Computed values

Ba2GaAs2F (Ibam)
functional: HSE06+D3
computed band gap: 1.3 eV

AuCu₁₆O₃₂Y₇ (P1)
functional: HSE06
computed band gap: 1.5 eV

AgAu₂Hf₂NaO₆ (C2/m)
functional: HSE06
computed band gap: 3.0 eV

TiTa2Si6 (Cmcm)
functional: r²SCAN+rVV10
computed band gap: 0.0 eV

TiNb2O6 (P42/mnm)
functional: r2SCAN
computed band gap: 0.0 eV

AcBi₇O₄₈PaSc₇Sr₁₆ (P1̄)
functional: HSE06
computed band gap: 3.4 eV

GaSe₂Tl (P4̄m2)
functional: HSE06
computed band gap: 0.4 eV
measured: GaSe2Tl (C2/c): band gap 1.93 eV (indirect)

O₁₆SbScSn₇Ti₃ (P2/m)
functional: r2SCAN
computed band gap: 1.1 eV